According to r2SCAN+rVV10, Zn and Ti co-doped wurtzite AlN (16.7% and 16.7% of cation sites, respectively) ((0001) film, biaxial strain ε = +2%, one quasi-random cation arrangement in an Al32Zn8Ti8N48 cell) has a mass per unit volume of 3.792 g/cc, an effective polar phonon frequency normal to the c axis of 584 cm-1 and a c-axis effective polar phonon wavenumber of 502 cm-1.
At the r2SCAN+rVV10 level, wurtzite GaN containing 33.3 at.% scandium relative to total cations ((0001) film, biaxial strain ε = +3%, one quasi-random cation arrangement in a Ga32Sc16N48 cell) shows a mass per unit volume of 5.003 g/cc, an effective polar phonon frequency normal to the c axis of 507 cm-1 and a c-axis effective polar phonon wavenumber of 409 cm-1.
According to r2SCAN+rVV10, borophosphosilicate glass with a 3:2:14 molar ratio of boron to phosphorus to silicon (model composition Si28B6P4O75) (113-atom supercells, 5 samples) (remark: the glass is a bond-switching model) has a density of 2.26 g/cm³.
At the r2SCAN+rVV10 level, t-phase ZrO2 (space group P42/nmc) with 37.5 cation% Sn (no applied stress, one SQS realization with cell contents Zr20Sn12O64) shows a mass per unit volume of 6.446 g/cc and an effective frequency of the polar lattice vibrations of 184 cm-1.
At the r2SCAN+rVV10 level, ZrO2, tetragonal, S.G. P42/nmc, cation sites 6.25% Y and 6.25% Ta (lattice-matched to the polar phase's (001) plane under -2% biaxial strain, own minimum-energy orientation, cation disorder from a single Zr28Y2Ta2O64 SQS) shows a mass per unit volume of 6.382 g/cc and an effective frequency of the polar lattice vibrations of 217 cm-1.
According to r2SCAN+rVV10, Te-doped monoclinic ZrO2 (P21/c) with 3.12% of cation sites substituted (no applied stress, one SQS realization with cell contents Zr31TeO64) has a mass per unit volume of 5.856 g/cc and an effective frequency of the polar lattice vibrations of 344 cm-1.
According to PBEsol, randomly placed interstitial H atoms in NiSi (Pnma) (3.1 per 100 lattice sites) has a mass per unit volume of 6.06 g/cc and a relative volume difference from the pristine crystal with the same number of sites (uncertain by 0.5 percentage points or more) of 0.6 %.
At the r2SCAN+rVV10 level, polar orthorhombic (Pca21) Hf0.5Zr0.5O2 with Y on 6.25% of the cation sites and compensating vacancies on 1.56% of the O sites ((111) film at -3% biaxial strain, one quasi-random Hf15Zr15Y2O63 cell) shows a mass per unit volume of 8.277 g/cc and an effective frequency of the polar lattice vibrations of 310 cm-1.
At the r2SCAN+rVV10 level, Ti-doped monoclinic HfO2 (P21/c) with 6.25% of cation sites substituted (lattice-matched to the polar phase's (001) plane under +1% biaxial strain, own minimum-energy orientation, cation disorder from a single Hf30Ti2O64 SQS) shows a mass per unit volume of 9.847 g/cc and an effective frequency of the polar lattice vibrations of 330 cm-1.
At the rev-vdW-DF2 level, solid Ga(C3H9As)I3 (C3H9As has SMILES C[As](C)C) (molecular crystal, space group P-1) shows a dens. of 3.223 g/cc and a lowest optical phonon frequency at Γ of 26 cm-1.
At the r2SCAN+rVV10 level, Hf0.5Zr0.5O2, tetragonal, S.G. P42/nmc, cation sites 9.38% Al and 9.38% P (no applied stress, one SQS realization with cell contents Hf13Zr13Al3P3O64) (remark: the tetragonal cell is distorted, and is tetragonal only on average) shows a mass per unit volume of 7.471 g/cc and an effective frequency of the polar lattice vibrations of 289 cm-1.
At the PBEsol level, randomly distributed N interstitials in ruthenium monoaluminide (No. 221) (defect-to-lattice-site ratio 2.8:100) shows a mass per unit volume of 7.98 g/cc and a relative volume difference from the pristine crystal with the same number of sites (uncertain by 0.5 percentage points or more) of 1.6 %.
At the PBEsol level, phosphorus atoms randomly occupying tungsten lattice sites in wolfram (No. 229) (defect-to-lattice-site ratio 12.0:100) shows a mass per unit volume of 18.1 g/cc and a relative volume difference from the pristine crystal with the same number of sites (uncertain by 0.5 percentage points or more) of -2.5 %.
At the PBEsol level, aluminum atoms randomly occupying molybdenum lattice sites in dimolybdenum nitride (No. 141) (18% of Mo sites, equivalent to 12.0 per 100 total lattice sites) (remark: the perfect host distorts too; even the perfect host changes shape in PBEsol, so it may not keep this structure) shows a mass per unit volume of 8.60 g/cc and a relative volume difference from the pristine crystal with the same number of sites (uncertain by 0.5 percentage points or more) of -1.9 %.
At the r2SCAN+rVV10 level, t-phase Hf0.5Zr0.5O2 (space group P42/nmc) with 18.8 cation% Ge (no applied stress, one SQS realization with cell contents Hf13Zr13Ge6O64) (remark: the tetragonal cell is distorted, and is tetragonal only on average) shows a mass per unit volume of 7.806 g/cc and an effective frequency of the polar lattice vibrations of 263 cm-1.
At the r2SCAN+rVV10 level, polar orthorhombic (space group No. 29) ZrO2 co-substituted with Gd (6.25% of cation sites) and Si (3.12% of cation sites) plus compensating O-site vacancies (1.56% of O sites) (no applied stress, one SQS realization with cell contents Zr29Gd2SiO63) shows a mass per unit volume of 6.056 g/cc and an effective frequency of the polar lattice vibrations of 282 cm-1.